Crystal	System	Functional	Remark	Result
O vacancy near the interface of amorphous Al2O3 on the (001) surface of bixbyite In2O3	1.1 Å into the amorphous Al2O3 from interface 2, at a site bonded to 3 Al + 1 In	hybrid DFT (HSE06)	one site in one model; a charge may be bound only by the small cell; this method missed its lab check	A_iso(115In) of the atom with the highest spin population, q = +1 4716.0 MHz
interstitial indium near the interface between amorphous SiO2 and amorphous InGaZnO4 in model 2	3.7 Å into the amorphous SiO2 from interface 2, bonded to 4 O at charge +3, bonded to 1 O at charge +1	hybrid DFT (HSE06)	one site in one model; this method missed its lab check	A_iso(115In) of the atom with the highest spin population, q = +2 12059.3 MHz